DFT results

* antiperovskite InFe3N(111) surface (space group #221): r2SCAN γ_surf 1.3 J m-2
* Ga11ZnHf4(112) surface (space group #99): r2SCAN γ_surf 1.4 J m-2
* AlGaO3(01-12) surface (space group #161): r2SCAN γ_surf 1.8 J m-2
* Mg4As2Te(100) surface (space group #227): r2SCAN+rVV10 (remark: may be polar) γ_surf 0.9 J m-2
* Ti5CN4 (space group I4/m), (001) surface: r2SCAN γ_surf 1.6 J m-2
* SF8(100) surface (space group #2): r2SCAN+rVV10 γ_surf 0.1 J m-2
* SnCd15Hg8Se8S16(100) surface (space group #1): r2SCAN+rVV10 γ_surf 0.3 J m-2
* SnLa2O(310) surface (space group #122): r2SCAN γ_surf 0.7 J m-2
* Al3Pd(131) surface (space group #63): PBEsol γ_surf 1.2 J m-2
* Ga4Au3Ca(102) surface (space group #123): r2SCAN+rVV10 γ_surf 1.1 J m-2
* AlCoO3(10-14) surface (space group #148), spin polarisation off: r2SCAN γ_surf 2.5 J m-2
* AuHf2MgNaB5(0001) surface (space group #164): r2SCAN γ_surf 0.4 J m-2
* BeAlB3O7 (space group C2221), (100) surface: r2SCAN γ_surf 1.3 J m-2
* BaHf2SnS6 (space group P21/m), (101) surface: r2SCAN+rVV10 γ_surf 0.5 J m-2
* Zn7Mg4O11(111) surface (space group #9): r2SCAN (remark: may be polar) γ_surf 1.4 J m-2
* Pt6Sr2Si(11-20) surface (space group #166): r2SCAN γ_surf 1.2 J m-2
* BeSiAs2(110) surface (space group #33): r2SCAN γ_surf 0.7 J m-2
* Au6HfY(100) surface (space group #11): r2SCAN γ_surf 1.2 J m-2
* WV(111) surface (space group #227): r2SCAN γ_surf 3.3 J m-2
* potassium tungstate(11-1) surface (space group #12): r2SCAN γ_surf 0.3 J m-2
* W2CrN3(011) surface (space group #63): r2SCAN γ_surf 2.1 J m-2
* Ca2HgO4(10-1) surface (space group #12): r2SCAN γ_surf 0.6 J m-2
* Sr2ScO2(BO3) (space group Ima2), (010) surface: r2SCAN γ_surf 1.2 J m-2
* LaB3N4(0001) surface (space group #190): r2SCAN γ_surf 0.5 J m-2
* Ba2Sb2O7(110) surface (space group #74): r2SCAN γ_surf 0.9 J m-2
* MoBe3N4(110) surface (space group #31): r2SCAN γ_surf 1.1 J m-2
* Mo2Hf(110) surface (space group #227): r2SCAN γ_surf 2.9 J m-2
* TiRbO3(120) surface (space group #2): r2SCAN γ_surf 0.4 J m-2
* B4 magnesium selenide(11-20) surface: r2SCAN γ_surf 0.5 J m-2
* IrOs3(20-21) surface (space group #194): r2SCAN γ_surf 3.5 J m-2
* CoMnSb2(10-10) surface (space group #164): r2SCAN γ_surf 1.0 J m-2
* Pd12Ta(310) surface (space group #204): r2SCAN γ_surf 1.7 J m-2